{"compound": "RuLa2Si (11-20) surface", "space_group": "#160", "system": "6.3 Å slab", "method": "r²SCAN", "DOS near EF (about ±0.2 eV) [states/eV per atom]": 0.751}